Calculated properties

Pb substituted at the Pd position in non-crystalline Pd<sub>78</sub>Cu<sub>6</sub>Si<sub>16</sub>, mean of the per-site values | PBEsol on r2SCAN geometries (remark: the same calculation in r2SCAN missed its lab check; a learned potential made the glass; only 1 site gave a value; sites were chosen for an easy hop of the host's atom) | difference in vacancy-mediated diffusion activation energy from Pd self-diffusion, taken as barrier difference less vacancy binding energy -0.26 eV